First-principles data

| crystal | space group | method | remark | result |
|---|---|---|---|---|
| Pd3S(001)/BeS(110) junction | - | r2SCAN+rVV10 | - | shortest distance across 2.21 Å; interface dipole -0.0651 eV |
| cubic ZnS(110)/BeS(110) | - | r2SCAN+rVV10 with HSE06 band edges | - | valence offset (film less substrate) 0.125 eV; conduction offset (film less substrate) -0.549 eV |
| P4/mmm MnIr(110) on Pm-3m SrTiO3(110), fit 2 | - | r2SCAN+rVV10 | this method failed a lab check: work of separation | work of separation 1.47 J/m² |
| monolayer GeSe on MoSi2(110) | - | r2SCAN+rVV10 with HSE06 band edges | this method failed a lab check: a barrier's change between two contacts, against spectra | electron barrier 0.768 eV; hole barrier 1.10 eV |
| monolayer antimonene on AuIn2(111) | - | r2SCAN+rVV10 | - | unrelaxed work of separation 0.537 J/m²; spacing 2.67 Å; work function of the contact 4.23 eV; change of vacuum level on adding the sheet -0.0398 eV |
| In7Pd3 | Im-3m, no. 229 | r2SCAN meta-GGA | - | density 8.69 g/cm³; energy above competing phases -24 meV/atom; cohesive energy 3.37 eV/atom; states at Fermi level 0.17 per eV per atom |
| P-3m1 CaO2H2(0001) on F-43m BN(100), fit 2 | - | r2SCAN+rVV10 | - | work of separation 2.00 J/m²; shortest distance across 1.02 Å; interface dipole -2.95 eV |
| P-6m2 WN(0001) on R-3c Al2O3(11-23), fit 3 | - | r2SCAN+rVV10 | this method failed a lab check: work of separation | work of separation 2.38 J/m² |
| Pnnm Zr2Se(100) on Fm-3m CaO(100) | - | r2SCAN+rVV10 with HSE06 band edges | this method failed a lab check: a barrier's change between two metals on one substrate | electron barrier 2.14 eV; hole barrier 3.17 eV |
| Fm-3m TiN(100) on F-43m GaSb(100) | - | r2SCAN+rVV10 | this method failed a lab check: work of separation | work of separation 1.09 J/m² |
| delta-HfN | - | r2SCAN meta-GGA | - | net moment 0.00 μB per atom |
| TiB(001) contact on AlSb(110), coincidence cell 2 | - | r2SCAN+rVV10 with HSE06 band edges | this method failed a lab check: a barrier's change between two metals on one substrate | electron barrier 0.994 eV; hole barrier 0.560 eV |